BiTl in F4̄3m | PBE | D(E) averaged from about 0.2 eV below to about 0.2 eV above E_F: 0.280 states/eV per atom | average Fermi velocity: 6.728 10⁵ m/s
rock-salt hafnium carbide in Fm3̄m, substitutional S on the C site (S(C)), 1 out of 27 | PBE | D(E) averaged from about 0.4 eV below to about 0.4 eV above E_F: 0.154 states/eV per atom
Zn₃Mg₃Hg₄S₄Te₆ in Pm | PBEsol | ΔH_f: -0.44 eV per atom
diamond-cubic germanium, (111) surface plane, 9.9-Å-thick slab passivated with hydrogen | PBEsol | ionization energy: 4.47 eV